DFT results

According to LAK on r2SCAN geometries, an O vacancy with one H 2.2 Å away (charge 0; as H on metal; the missing O was bonded to 2 Ga and 1 Zn; the metals nearest to the vacant site are Ga at 1.9 Å, Zn at 2.5 Å, Ga at 2.7 Å, Zn at 3.1 Å and Zn at 3.2 Å) in non-crystalline In–Ga–Zn oxide with [In]:[Ga]:[Zn] = 1:1:2 (remark: not checked against measurements; a learned potential made the glass; this form is never the stable one in HSE06) has a standard deviation σ of the entire In, Ga and H hyperfine pattern in ESR of 85.2 mT, a residual In, Ga and H hyperfine-induced ESR width without the dominant nucleus (SD of the full spectrum about its centre) of 4.1 mT and a normalized participation ratio of the spin density (~160-atom cell) of 0.032.
At the HSE06 on r2SCAN geometries level, an O vacancy with one H 4.2 Å away (charge 0; as H on metal; the missing O was bonded to 1 In and 2 Ga; the metals nearest to the vacant site are In at 1.9 Å, Zn at 2.0 Å, In at 2.4 Å, In at 2.5 Å and Ga at 3.4 Å) in non-crystalline In–Ga–Zn oxide with [In]:[Ga]:[Zn] = 4:1:1 (remark: not checked against measurements; a learned potential made the glass; the structure isn't a minimum in HSE06; this form is never the stable one in HSE06) shows a standard deviation σ of the entire In, Ga and H hyperfine pattern in ESR of 380.3 mT, a residual In, Ga and H hyperfine-induced ESR width without the dominant nucleus (SD of the full spectrum about its centre) of 5.9 mT and a normalized participation ratio of the spin density (~170-atom cell) of 0.036.
According to r²SCAN, an O vacancy holding one H (charge 0; as H on metal; the missing O was bonded to 3 In and 1 Zn; nearest metals Zn at 2.3 Å, In at 2.3 Å, In at 2.3 Å, In at 2.6 Å and In at 3.0 Å) in non-crystalline In–Ga–Zn oxide with [In]:[Ga]:[Zn] = 1:3:6 (remark: not checked against measurements; a learned potential made the glass; it may ionize in a larger cell; this form is never the stable one in HSE06) has a standard deviation σ of the entire In, Ga and H hyperfine pattern in ESR of 465.9 mT, a residual In, Ga and H hyperfine-induced ESR width without the dominant nucleus (SD of the full spectrum about its centre) of 47.8 mT and a normalized participation ratio of the spin density (~150-atom cell) of 0.079.
According to r²SCAN, an O vacancy holding one H (charge 0; as H on metal; the missing O was bonded to 3 In; nearest metals In at 2.0 Å, In at 2.0 Å, In at 2.3 Å, Zn at 2.8 Å and Zn at 3.0 Å) in non-crystalline In–Ga–Zn oxide with [In]:[Ga]:[Zn] = 4:2:3 (remark: not checked against measurements; a learned potential made the glass; it may ionize in a larger cell; this form is never the stable one in HSE06) has a standard deviation σ of the entire In, Ga and H hyperfine pattern in ESR of 42.1 mT, a residual In, Ga and H hyperfine-induced ESR width without the dominant nucleus (SD of the full spectrum about its centre) of 28.0 mT and a normalized participation ratio of the spin density (~170-atom cell) of 0.051.
According to LAK on r2SCAN geometries, interstitial H (charge 0; as a hydroxyl; nearest metals Ga at 2.4 Å, Zn at 2.6 Å, In at 2.7 Å, Ga at 3.2 Å and Zn at 3.2 Å) in amorphous InGaZnO4 of low density (4.75 g/cm³) (remark: not checked against measurements; a learned potential made the glass; it may ionize in a larger cell) has a standard deviation σ of the entire In, Ga and H hyperfine pattern in ESR of 604.3 mT, a residual In, Ga and H hyperfine-induced ESR width without the dominant nucleus (SD of the full spectrum about its centre) of 29.0 mT and a normalized participation ratio of the spin density (~170-atom cell) of 0.026.
According to r²SCAN, an O vacancy holding one H (charge 0; with one electron trapped on metals) in amorphous In-Ga-Zn oxide (In:Ga:Zn = 2:1:2) (remark: not checked against measurements; a learned potential made the glass; such forms are almost never the stable ones; some sites may ionize in a larger cell; some sites have a separate and much higher structure than the next lower charge's) has a second-moment width √M_2 of the whole EPR spectrum from In, Ga and H hyperfine couplings (mean value for 12 sites) of 335.5 mT, an rms width of the whole ESR spectrum from In, Ga and H hyperfine splittings (smallest of 12 sites) of 59.0 mT, a maximum standard deviation of the full EPR spectrum due to In, Ga and H hyperfine coupling among 12 sites of 669.9 mT and a 1σ spread among 12 sites in the standard deviation of the whole electron spin resonance pattern due to indium, gallium and hydrogen hyperfine splittings of 223.2 mT.